DFT results

the reaction CH2CHCH(CH2)O* + O* → CH2CCH(CH2)O* + OH* on Rh(100) by RPBE//rev-vdW-DF2 → E$_{act}$ vs. separately adsorbed reactants 1.29 eV
SiO$_{2}$(101) surface (α-cristobalite) bearing 4.9 OH/nm² as single silanols, reaction O-SbCl2* + Se(SiMe3)2 → O-SbCl(Se(SiMe3))* + SiMe3Cl (ligand swap with a co-reactant; following O-H* + SbCl3 → O-SbCl2* + HCl; the grafted Sb is bonded to one O of the surface), slab model with a 1.63 nm² lateral cell by r2SCAN+rVV10 → d(Sb–Se) at the TS (bond formed) 2.61 Å, d(Si–Cl) at the TS (bond formed) 2.44 Å, TS bond length of the Se–Si bond that is cleaved 2.89 Å, TS bond length of the Sb–Cl bond that is cleaved 2.82 Å, ν$_{i}$(TS), lower bound 112 1/cm
4H-SiC, $\mathrm{S_{C}}$-$\mathrm{F_{i}}$ associate, 4H polytype, charge 0, spin 1/2, on the hexagonal site of C, about Cs symmetry, nucleus: Si with 3 C at 1.84 to 1.85 Å and 1 S at 2.16 Å, with the most spin by HSE (remark: probably depends on the cell's size; the isotropic part lacks core polarization) → ²⁹Si isotropic hyperfine coupling constant -41.7 MHz, anisotropic part b of the silicon-29 hyperfine interaction (where A∥ = a + 2b) -20.9 MHz
a-InGaZnO$_{4}$ terminated by OH at an areal density of 6.9 nm⁻², band of the Ga-O stretch of OH bonded to Ga (one mode per cell) at the reacting site before the step O-H* + O-SiH2(NHtBu)* → (O)2SiH2* + tBuNH2 (earlier: SiH2(NHtBu)2 binds at O-H and loses NHtBu as tBuNH2), computational cell 1.2 nm² in area by r2SCAN+rVV10 (remark: such values missed their lab check in r2SCAN+rVV10; one small patch, and a learned potential made the glass) → harmonic wavenumber 619 1/cm